First-principles data

Q: What does AM05 give for the Fe<sub>6</sub>PtNi<sub>2</sub> (1 0 0) surface [No. 12] (10.5-Å-thick slab)?
A: The work function φ is 3.45 eV.

Q: What does DFT-r2SCAN give for the CaMg<sub>3</sub>Zn (0 1 0) surface [No. 11] (8.5-Å-thick slab)?
A: The work function φ is 3.36 eV.